Formula; Space group; System; Theory; Remark; Hole mass (harmonic mean over directions) [m_e]
matlockite-type BaFI; P4/nmm; +0.8% uniaxial strain along [100]; mBJ; doubtful; 1.221
Sr2PbZrO6; Fm-3m; at 5 GPa; PBEsol; doubtful; 1.214